Simulation summary

When Zr₂Ag (#139) (r2SCAN structure) is calculated with r2SCAN+SOC, the average carrier speed at the Fermi level is 5.16 ×10⁵ m/s.

When L12 Pt₃Ga (r2SCAN structure) is calculated with r²SCAN (remark: the lattice has imaginary phonons at 295 K in one or more functionals), the average carrier speed at the Fermi level is 3.96 ×10⁵ m/s.

When Ba₅Al₅Sn (#187) (r2SCAN structure) is calculated with LAK, the average carrier speed at the Fermi level is 5.29 ×10⁵ m/s.

We ran r2SCAN+SOC on AuGa (Pnma) (r2SCAN structure, axes b < a < c) and found that its average carrier speed at the Fermi level is 10.7 ×10⁵ m/s.

When CaRh3B2 (P6/mmm) (r2SCAN structure) is calculated with r²SCAN, the average carrier speed at the Fermi level is 6.74 ×10⁵ m/s.

We ran HSE on BaRu4Sb12 (Im-3) (r2SCAN structure) and found that its average carrier speed at the Fermi level is 3.71 ×10⁵ m/s.

We ran HSE on LaRhAs (#109) (r2SCAN structure) and found that its average carrier speed at the Fermi level is 5.23 ×10⁵ m/s.

When Pd₇P₃ (#148) (r2SCAN structure) is calculated with r2SCAN+SOC, the average carrier speed at the Fermi level is 3.84 ×10⁵ m/s.